Computed values

Formula & System & Theory & Remark & Result \\
\hline
RuF5 adsorbed on Ru(0001) & - & r²SCAN+rVV10//rev-vdW-DF2 & the same calculation in rev-vdW-DF2 missed its lab check & adsorption energy (negative if bound) -4.91 eV; formation energy (against Ru(s), HF(g) and H2(g)) -0.87 eV \\
Mo(CO)6 adsorbed on fluorinated monoclinic HfO2(001), with 7.6 bridging F per nm² & coverage 0.95 per nm², intact & rev-vdW-DF2//r²SCAN+rVV10 & not checked against measurements; one of several forms of this termination; the surface is metastable, as it has a lower form & adsorption energy (negative if bound) -0.70 eV \\
HCOOH adsorbed on Mo(110), with half a layer of O in threefold hollows (2×1) & coverage 0.89 per nm², intact & vdW-DF2 & not checked against measurements; at best metastable, as a reacted form is lower in r2SCAN+rVV10 & adsorption energy (negative if bound) -0.83 eV \\
OH adsorbed on bare NiAl(110) & coverage 1.08 per nm², intact & r²SCAN+rVV10 & this method missed its lab check; a lower site may have been missed & adsorption energy (negative if bound) -3.73 eV \\
CO(ads) on the mixed Sc–Si termination of ScSi(010) (unit cell edges c < a < b) & - & r²SCAN+rVV10//rev-vdW-DF2 & the same calculation in rev-vdW-DF2 missed its lab check; the program warned about an electronic state & adsorption energy (negative if bound) -1.74 eV; formation energy (against CH4(g), H2O(g) and H2(g)) 1.33 eV \\
HF adsorbed on α-cristobalite SiO2(101) with 2.4 OSiMe3 and 2.4 OH per nm² & coverage 0.61 per nm², intact & RPA@PBEsol//r²SCAN+rVV10 & not checked against measurements; one of several forms of this termination & adsorption energy (negative if bound) -0.49 eV \\
HexSH adsorbed on hydroxylated α-Al2O3(0001), with 15.3 bridging OH per nm² & molecularly adsorbed at 0.73 per nm² & rev-vdW-DF2//r²SCAN+rVV10 & not checked against measurements & adsorption energy (negative if bound) -0.73 eV \\
Ta(NMe2)5 adsorbed on bare Ge(100), with buckled dimers (p(2×2)) & coverage 0.78 per nm², intact & rev-vdW-DF2//r²SCAN+rVV10 & the same calculation in r2SCAN+rVV10 missed its lab check; partly dissociated, with a bond stretched by over 18%; at best metastable, as a reacted form is lower in r2SCAN+rVV10 & adsorption energy (negative if bound) -1.12 eV \\
WBr5 adsorbed on W(110) & - & RPBE//rev-vdW-DF2 & the same calculation in rev-vdW-DF2 missed its lab check; some starts fell apart, so it may be short-lived & adsorption energy (negative if bound) -3.90 eV; formation energy (against W(s), HBr(g) and H2(g)) -4.66 eV \\
Mo(NtBu)2(NMe2)2 adsorbed on Si(100)-(2×1), with one Cl on each dimer atom & molecularly adsorbed at 0.42 per nm² & HSE06-D3//r²SCAN+rVV10 & not checked against measurements; the gap nearly closes, so it's sensitive to the cell and method & adsorption energy (negative if bound) -0.66 eV \\
MoF$_6$ adsorbed on hydroxylated hexagonal La$_2$O$_3$(0001) with 10.0 OH per nm² & molecularly adsorbed at 0.83 per nm² & r²SCAN+rVV10 & not checked against measurements; one of several forms of this termination; the surface is metastable, as it has a lower form; a bond of the surface opens & adsorption energy (negative if bound) -3.59 eV \\
hexafluorobutadiene adsorbed on bare monoclinic ZrO2(-111) & molecularly adsorbed at 0.75 per nm² & HSE06-D3//r²SCAN+rVV10 & not checked against measurements; at best metastable, as a reacted form is lower in r2SCAN+rVV10 & adsorption energy (negative if bound) -1.71 eV \\
BCl3 adsorbed on bare AlN(10-10) & coverage 1.08 per nm², intact & r²SCAN+rVV10 & not checked against measurements; at best metastable, as a reacted form is lower in r2SCAN+rVV10 & adsorption energy (negative if bound) -0.75 eV \\
PhSH adsorbed on Co(0001), with a full layer of H in fcc hollows & coverage 1.19 per nm², intact & vdW-DF2 & not checked against measurements & adsorption energy (negative if bound) -0.56 eV \\
SiH$_4$ on amorphous Si$_2$N$_2$O with 1.7 NH$_2$/nm², 3.4 OH/nm² and 3.4 NH/nm² & molecularly adsorbed at 0.85 per nm² & r²SCAN+rVV10 & not checked against measurements; one small patch, and a learned potential made the glass; the surface is metastable, as it has a lower form & adsorption energy (negative if bound) -0.30 eV \\
NH3 adsorbed on bare tetragonal SrTiO3(001), SrO-ended & coverage 0.83 per nm², intact & rev-vdW-DF2//r²SCAN+rVV10 & the real surface's reconstruction is left out & adsorption energy (negative if bound) -0.65 eV \\
SiMe3Cl adsorbed on bare Cu(111) & coverage 1.14 per nm², intact & rev-vdW-DF2 & the same calculation in r2SCAN+rVV10 missed its lab check & adsorption energy (negative if bound) -0.44 eV \\
SiPh(OMe)3 adsorbed on bare β-Mo2N(001) & molecularly adsorbed at 0.69 per nm² & vdW-DF2 & the same calculation in r2SCAN+rVV10 missed its lab check; the surface is metastable, as it has a lower form & adsorption energy (negative if bound) -2.25 eV \\
ZnMe2 adsorbed on a free monolayer of MoS2 & molecularly adsorbed at 0.72 per nm² & RPBE-D3//r²SCAN+rVV10 & not checked against measurements & adsorption energy (negative if bound) -0.41 eV \\
Al(CH$_3$)$_3$ adsorbed on Al-terminated RuAl(100) precovered with 22.3 Ru per nm² & in-plane cell area 1.07 nm² & optB88-vdW//rev-vdW-DF2 & the same calculation in rev-vdW-DF2 missed its lab check on clean surfaces; the program warned about an electronic state; an adsorbed state may be short-lived; it may split as it lands; the layer is metastable & adsorption energy (negative if bound) -3.47 eV; change in adsorption energy from the clean surface (positive if weaker) -2.00 eV \\
surface-bound Al(N(CH$_3$)$_2$)2(acac) on IrAl(110) terminated by both aluminum and iridium atoms & acac: acetylacetonate & r²SCAN+rVV10//rev-vdW-DF2 & the same calculation in rev-vdW-DF2 missed its lab check & adsorption energy (negative if bound) -3.13 eV; formation energy (against Al(s), CH4(g), H2O(g), NH3(g) and H2(g)) 4.77 eV \\
Al(CH$_3$)BrCl* on Al-terminated Al$_3$Ti(110) & - & optB88-vdW//rev-vdW-DF2 & the same calculation in rev-vdW-DF2 missed its lab check & adsorption energy (negative if bound) -1.80 eV; formation energy (against Al(s), HBr(g), CH4(g), HCl(g) and H2(g)) -3.57 eV \\
AlEt3 adsorbed on β-Si3N4(0001) with 6.0 NH2 and 6.0 NH per nm² & molecularly adsorbed at 0.67 per nm² & HSE06-D3//r²SCAN+rVV10 & not checked against measurements; counts from the monomer, though the vapour can be largely dimers & adsorption energy (negative if bound) -1.72 eV \\
ZnEt2 adsorbed on GaN(0001), with OH on three in four of the top Ga atoms and H2O on the rest & molecularly adsorbed at 0.95 per nm² & r²SCAN+rVV10 & not checked against measurements; the slab has an unscreened polarization field; the surface is metastable, as it has a lower form & adsorption energy (negative if bound) -0.66 eV \\